Computed values

crystal & system & functional & remark & I_IR per cell (E ⊥ surface) [km/mol] \\
\hline
SiO2(101) (α-cristobalite, 4.9 single silanols/nm²) & band of the Si-O stretch of OH bonded to Si (mixed with the bend of OH bonded to Si; motion of the slab's own bonds; the lower in wavenumber of 2 such; 3 modes per cell) at the reacting site before the step Al-O-H* + HfCl4 → Al-O-HfCl3* + HCl (earlier: AlMe3 monomer binds at O-H and loses Me as CH4, then H2O replaces the grafted group's Me with OH, releasing CH4 (twice)), 1.6 nm² cell & r²SCAN+rVV10 & not checked against measurements & 370 \\
(0001) surface of β-Si3N4 bearing 6.0 NH2 and 6.0 NH per square nanometer & band of the Si-N stretch of NH2 bonded to Ru and Si (one mode per cell) at the reacting site after the step Ru(chd)(CO)3 → Ru(chd)(CO)2* + CO (chd = 1,3-cyclohexadiene), 1.5 nm² cell & PBEsol & not checked against measurements; the product may have lower forms & 37 \\
hydroxyl-terminated α-Al2O3(0001) (15.3 μ-OH/nm²) & band of the Al-O stretch of OH bonded to two Al (mixed with the bend of OH bonded to two Al; 2 modes per cell) at the reacting site after the step Ru(dmbd)(CO)3 → Ru(dmbd)(CO)2* + CO (dmbd = 2,3-dimethylbutadiene), 1.4 nm² cell & rev-vdW-DF2 & not checked against measurements; the product may have lower forms; less sure, as it couples to atoms that were held & 47 \\
cubic (zinc-blende) ZnS(110) with H2S adsorbed two-thirds molecularly and one-third dissociatively as SH and H, at one molecule per surface Zn site & band of the bend of SH bonded to Zn (one mode per cell) at the reacting site before the step S-H* + MoO2Cl2 → S-MoO2Cl* + HCl, 1.2 nm² cell & r²SCAN+rVV10 & not checked against measurements & 4.1 \\
OH-covered monoclinic HfO2(-111) (2.3 terminal OH nm⁻², 2.3 bridging OH nm⁻²) & band of the O-H stretch of OH bonded to Hf and Ru (one mode per cell) at the reacting site after the step O-H* + Ru(EtCp)(dmpd) → O-Ru(EtCp)* + Hdmpd (dmpd = 2,4-dimethylpentadienyl), 1.3 nm² cell & PBEsol & not checked against measurements; the product may have lower forms & 2.1 \\
otherwise H-terminated Si(110) & band of the rock of SiH2 bonded to Cl and Ge (one mode per cell) at the reacting site after the step SiH2Cl2(g) → SiH2Cl* + Cl* (at two bonded surface atoms (bare Si and bare Ge)), 1.3 nm² cell & rev-vdW-DF2 & not checked against measurements; the product may have lower forms & 1.0 \\
bare Rh(111) & band of the symmetric N-H stretch of NH2 bonded to N and Rh (one mode per cell) at the reacting site after the step N2H4 → NHNH2* + H* (N2H4 dissociates at a bond to H), 1.0 nm² cell & PBEsol & not checked against measurements; the product may have lower forms & 0.0 \\
bare (0001) surface of hexagonal La2O3 & band of the antisymmetric deformation of CH3 bonded to N (mixed with the umbrella of CH3 bonded to N; 4 modes per cell) at the reacting site after the step SiMe3(NMe2) → SiMe3* + NMe2*, 1.2 nm² cell & rev-vdW-DF2 & not checked against measurements; the product may have lower forms & 0.9 \\